Calculations on a dilute Au solute in Y8Si11 in Imm2 with r2SCAN meta-GGA (remark: it replaces Si) yield a dissolution energy at saturation of 0.32 eV and a relaxation volume ΔV_rel of 9.9 Å³ per solute atom.

With r2SCAN meta-GGA, we obtain for a neutral F vacancy defect (Vac_F) in alpha-YSF in P4/nmm (F-rich) an unrelaxed formation energy E_f of 6.60 eV.